| formula | symmetry | theory | net magnetic moment [μB per atom] |
|---|---|---|---|
| Sc₃RhAl₃Si₂ | P6̄2m, #189 | r2SCAN | 0.00 |
| CrMoTe₄ | P6̄m2, #187 | r²SCAN+rVV10 | 0.00 |
| La₂TcN₃ | Immm, #71 | r2SCAN | 0.00 |
| Fe₅GeB₂ | I4/mcm, #140 | r2SCAN | 1.46 |
| bismuth scandate | R3c, #161 | r²SCAN+rVV10 | 0.00 |
| Cu₃Hf₃S₈ | R3̄m, #166 | r²SCAN+rVV10 | 0.00 |
| BaLaMgRuO₆ | I4̄, #82 | r²SCAN+rVV10 | 0.00 |
| TeCl | C2/m, #12 | rev-vdW-DF2 | 0.00 |